First-principles data

[DFT-r2SCAN] O vacancy with 2 added H atoms near the amorphous Al2O3/amorphous InGaZn4O7 interface, 5.2 Å into the amorphous Al2O3 from interface 1 (remark: one site in one model; a nearby site is lower; a lower state of another sort isn't counted; includes a wider rearrangement of the stack; a lower structure may be missing; the passivant doesn't stay bonded at the defect; an unsure charge correction; not checked against measurements): passivation reaction energy (negative if exothermic) exchanging atoms with H2 molecules (Fermi level at mid-gap of amorphous InGaZn4O7) = -1.58 eV
[DD-PBE0 on r2SCAN geometries] an extra Mo atom in hydrogenated amorphous carbon (a-C:H) with 36% H, mean over cells' lowest sites (remark: not checked against measurements; the glass is a bond-switching model; an electronic state is unsure): transition level above valence band (+1/0) = 1.15 eV
[HSE06 on r2SCAN geometries] InGaZnO4 with an amorphous structure, H atom (neighbours Zn at 1.65 Å (which has 3 O), Zn at 1.82 Å (3 O); nearest O at 2.68 and 2.74 Å) at an O vacancy holding one H (charge 0; as H on metal; the missing O was bonded to 1 In and 3 Zn; nearest metals Zn at 1.7 Å, Zn at 1.9 Å, Zn at 2.6 Å, In at 2.7 Å and Ga at 3.2 Å) (remark: a learned potential made the glass; this form is never the stable one in HSE06): net s spin on the atom (in its PAW sphere) = 0.001 electrons
[r2SCAN+rVV10] dimerized Si(100)-(2×1) with one NH2 at the same end of every dimer in the row and one H at the opposite end, etch step (*Si)2(*SiH)Si(NH2) + HF(g) + HF(g) → (*Si)2SiF(NH2) + *SiH2 + HF(g) (HF breaking the Si-Si dimer bond, with a second HF as the proton's relay), 1.18 nm² cell: length of the new Si-F bond in the product = 1.62 Å, length of the new Si-H bond in the product = 1.48 Å
[DFT-PBEsol] Zn-Sn co-doped wurtzite AlN with 4.17% Zn and 4.17% Sn on the cation sites, stress-free, one quasi-random Al44Zn2Sn2N48 cell: longitudinal sound speed along c at open circuit = 10.16 km/s
[LDA on r2SCAN+rVV10 geometries] short-circuited MoN(0001)/ZrO2(111)/MoN(0001) capacitor with a polar Pca2_1 film and Mo-terminated electrodes, 6 cation planes thick, NiAs-type MoN strained to fit the film, abrupt single-domain model, polarization counted from cubic fluorite (remark: not checked against measurements; the film became distorted at an interface): out-of-plane electric field in the film (negative if it opposes the polarization) = -1.2 MV/cm
[DFT-HSE06] rhombohedral LiNbO3 in R3c, rhombohedral, Na_Li (remark: this charge state isn't settled): distance from the Na atom to its nearest neighbour, O (charge +4) = 2.10 Å, displacement of the Na atom from the lattice site (charge +4) = 0.31 Å, distance from the Na atom to its nearest neighbour, O (charge 0) = 2.18 Å, displacement of the Na atom from the lattice site (charge 0) = 0.14 Å
[r2SCAN+rVV10] hydroxylated monoclinic HfO2(-111) with 2.3×10¹⁴ cm⁻² terminal and 2.3×10¹⁴ cm⁻² bridging OH groups, reaction O-H* + O-HfCl3* → (O)2HfCl2* + HCl (later ligand exchange; following O-H* + HfCl4 → O-HfCl3* + HCl; the grafted Hf is bonded to two O and one OH of the surface), 1.31 nm² cell: Bader charge of the reacting O atom at the transition state = -1.26 e, Bader charge of the reacting H atom at the transition state = 0.40 e, Bader charge of the reacting Cl atom at the transition state = -0.37 e
[r2SCAN ΔSCF] amorphous gallium zinc oxide with an atomic Ga:Zn ratio of 1:2, O atom (of those within 4 Å) whose 1s level changes most at an O vacancy holding one H (charge +1) (remark: not checked against measurements; a learned potential made the glass; without the cell's charged background, about 0.2 eV higher per unit of positive charge; some sites include a lasting rearrangement of the glass): core-level O 1s binding-energy shift (relative to its element's mean in the defect-free film, mean over 5 sites) = 0.20 eV, core-level O 1s binding-energy shift (relative to its element's mean in the defect-free film, lowest of 5 sites) = -0.16 eV, core-level O 1s binding-energy shift (relative to its element's mean in the defect-free film, highest of 5 sites) = 0.52 eV
[r2SCAN+rVV10//rev-vdW-DF2] the reaction H2* → 2 H* on Mo(110) precovered with 2.7 N(CH3)2 per nm², 1.12 nm² cell (remark: the same calculation in rev-vdW-DF2 missed its lab check on clean surfaces' barriers; the top lies below the separated reactants or products): reverse activation barrier from the separately adsorbed products = 1.21 eV, energy of the transition state relative to the gas-phase reactant = -0.52 eV, energy of the transition state less that on the clean surface, both relative to the gas = -0.07 eV
[RPBE on r2SCAN geometries] Mo2N in I41/amd, Si on Mo's site (remark: not checked against measurements; the host's order may not be its lowest; the perfect host can distort, which makes this less sure; the ideal crystal is unstable in this method; may not be converged with the cell's size): solution energy (against bulk Si and bulk Mo) = 0.47 eV
[transition-state theory on optB88-vdW//r2SCAN+rVV10] clean Cu(110), reaction Hf(NMe2)4 → C8H23HfN4* + H* (by C-H scission; Hf(NMe2)4 = tetrakis(dimethylamido)hafnium) at a full inhibitor layer of butanethiol (bound by BuSH → C4H9S* + ½ H2; 5.6 per nm²), less one molecule per cell,, 1.08 nm² cell, gas at 10 Pa (remark: not checked against measurements; a product has no bond to the surface, and might desorb; assumes that the H is carried off; the inhibitors move aside, over an unknown barrier; with estimated vibrations): log10 of the net rate per site in s⁻¹, ignoring competing reactions (150 °C) = -18.7, log10 of the net rate per site in s⁻¹, ignoring competing reactions (250 °C) = -16.2, log10 of the net rate per site in s⁻¹, ignoring competing reactions (350 °C) = -14.4
[r2SCAN + transition-state theory with a kT/h prefactor] a regular O atom near the interface of amorphous Al2O3 on ZnO(11-20), 0.8 Å into the amorphous Al2O3 from interface 2, total charge +1, reaction: O-H → H on another O, sought towards the channel's middle (remark: one path at one site in one model; not checked against measurements): log10 of the zero-point-corrected forward rate per second (at 125 °C) = 0.5, log10 of the zero-point-corrected forward rate per second (at 400 °C) = 5.8
[DFT-PBEsol] Ca-Sn co-doped wurtzite GaN with 12.5% Ca and 12.5% Sn on the cation sites, stress-free, one quasi-random Ga36Ca6Sn6N48 cell (remark: the same calculation in r2SCAN+rVV10 missed its lab check; the gap is narrow, which makes responses unsure): optical permittivity perpendicular to c = 6.57, optical permittivity along c = 6.82
[ωB97X-D3(BJ)] transition state of the gas-phase ligand metathesis of TiI4 with SiH2Cl2 yielding TiHI3 and SiHCl2I, singlet path: Ti-I distance (breaking bond) = 2.65 Å, Ti-I Mayer bond order (breaking bond) = 0.85, Si-H distance (breaking bond) = 1.59 Å, Si-H Mayer bond order (breaking bond) = 0.49, Ti-H distance (forming bond) = 1.80 Å, Ti-H Mayer bond order (forming bond) = 0.39
[transition-state theory on r2SCAN+rVV10] a-Al2O3 with an OH site density of 7.2 sites/nm², MoCl5 adsorbed on a full inhibitor layer of bis(dimethylamino)dimethylsilane (bound by SiMe2(NMe2)2 + H* → SiC4H12N* + C2H7N; 1.8 per nm²), less one molecule per cell,, 1.11 nm² cell (remark: not checked against measurements; one patch of a glass that a learned potential made; the slab has a lower form; with estimated vibrations): Arrhenius activation energy of molecular desorption (400 °C) = 1.72 eV, log10 of the prefactor of molecular desorption in s⁻¹ (400 °C) = 17.9, log10 of the rate constant of molecular desorption in s⁻¹ (250 °C) = 1.4, log10 of the rate constant of molecular desorption in s⁻¹ (400 °C) = 5.1, log10 of the rate constant of molecular desorption in s⁻¹ (550 °C) = 7.4
[DFT-HSE06] substitutional defect Pb_S in an unsupported 2H-WS2 sheet one monolayer thick (remark: such sites, shapes and spins missed their lab check): net spin moment (charge -2) = 0.0 μB, distance from the Pb atom to its nearest neighbour, W (charge -2) = 2.93 Å, Bader charge of the Pb atom (charge -2) = 0.25 e
[r2SCAN on r2SCAN+rVV10 geometries] SiO2 glass with six Si atoms per OH group (represented by Si36O75H6), reaction Si-O + NH3 → Si-NH2 + H-O of one molecule with one Si-O bond, lowest found in a search over such bonds (remark: the same calculation in r2SCAN+rVV10 missed its lab check on reaction energies; the glass is a bond-switching model): reaction energy (from the free gas and the empty glass, negative if favourable) = -0.17 eV
[r2SCAN on HSE06 geometries] GaN, Sb_Ga, charge +1, spin 1/2, about C3v symmetry, nucleus: Ga with 4 N at 1.93 to 1.97 Å, 5.16 Å from the atom with the most spin, mean of 3 alike (remark: the isotropic part lacks core polarization; in a test radical the isotropic part was over 25% off the all-electron value): isotropic ⁶⁹Ga hyperfine coupling a = 6.87 MHz, axial ⁶⁹Ga hyperfine coupling b (A∥ = a + 2b) = 2.31 MHz
[ωB97M-V//ωB97X-D3(BJ)] the gas-phase dissociative electron attachment e⁻ + SiH3(NCO) → SiH3⁻ + NCO (remark: not checked against measurements): thermochemical threshold energy at 0 K = 3.54 eV
[ωB97X-D3(BJ)] intermediate of the gas-phase reaction Ru(C2H5)Cp(CO)2 + SiCl(OSiH3)3 → RuCpCl(CO)2 + Si(OSiH3)3(CH2CH3), singlet, whose only reacting bonds are the old Ru-C and the new Si-C; second reactant: a molecular model of a chloride; surface modeled: silica: entropy at 298 K and 1 bar relative to the separated reactants = -232.5 J/(mol K), H-Cl distance (additional bond between the two reactants) = 2.33 Å, H-Cl Mayer bond order (additional bond between the two reactants) = 0.15, total Hirshfeld charge on the first reactant's atoms = 0.57 e
[ωB97M-V//ωB97X-D3(BJ)] ionizing electron–SeBr(NH2) collision producing SeBr + NH2⁺ + 2e in the gas phase (remark: not checked against measurements): thermochemical threshold energy at 0 K = 13.62 eV
[ωB97M-V//ωB97X-D3(BJ)] ionizing electron–Ru(CO)4(PH3) collision producing Ru(CO)4 + PH3⁺ + 2e in the gas phase (remark: not checked against measurements): thermochemical threshold energy at 0 K = 11.04 eV
[ωB97M-V//ωB97X-D3(BJ)] gas-phase ion-pair formation e⁻ + SiH2(OEt)2 → SiH2(OEt)⁻ + OEt⁺ (rearranged) + e⁻ (remark: not checked against measurements): thermochemical threshold energy at 0 K = 9.89 eV
[DFT-PBEsol] Pca2₁ HfO2 with 6.25% Si on the cation sites, (111) film at +1% biaxial strain, one quasi-random Hf30Si2O64 cell, uniform polarization reversal with oxygen crossing the cation planes, through Pbcm (remark: the same calculation in r2SCAN+rVV10 missed its lab check; real films switch at far lower fields): intrinsic coercive field from the path's steepest slope (forward) = 20.4 MV/cm, intrinsic coercive field from the path's steepest slope (backward) = 21.5 MV/cm
[PBEsol on r2SCAN geometries] Ti2AlC in P63/mmc, slip by 1/3[2-1-10] on (01-10), between atomic planes 0.88 Å apart (remark: not checked against measurements): unstable stacking fault energy (relaxed only along the normal) = 2792 mJ/m²
[DD-RSH-CAM] Pb2ZrTiO6 in R3m, rhombohedral, Mo_Zr (remark: the carriers may be the host's own; a charge may not be stable): lowest stable charge = -3 e
[DFT (LDA)] tetragonal polymorph of HfO2 (P42/nmc) with 6.25% of its cation sites taken by La and 6.25% by Ta, stress-free, one quasi-random Hf28La2Ta2O64 cell (remark: not checked against measurements; the tetragonal cell is distorted, and is tetragonal only on average): shortest edge of the pseudocubic cell = 5.058 Å, middle edge of the pseudocubic cell = 5.065 Å, longest edge of the pseudocubic cell = 5.124 Å
[optB88-vdW//rev-vdW-DF2] the reaction Ni(dmap)2* → Ni(dmap)* + dmap* on Al/Ni-terminated NiAl(110), dmap: 1-dimethylamino-2-propoxide (remark: the same calculation in rev-vdW-DF2 missed its lab check; the barrier may be far too high, as the path may not begin at the reactant's lowest pose; DFT didn't follow the whole path): activation barrier from the adsorbed reactant = 0.79 eV, energy of the transition state relative to the gas-phase reactant = -1.55 eV
[transition-state theory on ωB97M(2)//PBE0-D3(BJ)] the gas-phase reaction WCp2H2 + H2O → WCpH2(OH) + CpH (remark: not checked against measurements; the barrier from the reactants' complex may be much higher): log10 of the rate per molecule in s⁻¹ under 100 Pa of the co-reactant (200 °C) = -17.9, log10 of the rate per molecule in s⁻¹ under 100 Pa of the co-reactant (300 °C) = -14.3, log10 of the rate per molecule in s⁻¹ under 100 Pa of the co-reactant (400 °C) = -11.8
[DD-PBE0 on HSE06 geometries] zinc-blende BN, B_i, charge 0, spin 1/2, about C2v symmetry, nucleus: B with 4 N at 1.52 to 1.57 Å, 3.55 Å from the atom with the most spin, mean of 4 alike: isotropic ¹¹B hyperfine coupling a = 4.48 MHz, axial ¹¹B hyperfine coupling b (A∥ = a + 2b) = 0.80 MHz, quadrupole coupling eQVzz/h of ¹¹B = 0.26 MHz, net spin on the atom (in its Voronoi cell) = 0.005 electrons
[LAK on r2SCAN geometries] amorphous In-Zn oxide (In:Zn = 1:3), H atom (neighbours Zn at 1.63 Å (which has 3 O), Zn at 1.86 Å (3 O), In at 2.30 Å (5 O); nearest O at 2.76 and 2.89 Å; H at 1.98 Å) at an O vacancy holding two H (charge +1; as two H on metals; the missing O was bonded to 1 In and 3 Zn; nearest metals Zn at 1.9 Å, Zn at 2.1 Å, Zn at 2.2 Å, In at 2.4 Å and Zn at 3.0 Å) (remark: a learned potential made the glass; the structure isn't a minimum in HSE06; this form is never the stable one in HSE06): isotropic ¹H hyperfine coupling = 194 MHz, principal ¹H hyperfine value (smallest in size) = 192 MHz, principal ¹H hyperfine value (middle in size) = 193 MHz, principal ¹H hyperfine value (largest in size) = 196 MHz